Within HSE06, Rb4CuAu3O8 (Cm) is found to have an excess enthalpy over a mechanical mixture of Cmcm RbCuO₂ and Cmcm RbAuO₂ of 5.115 meV per atom.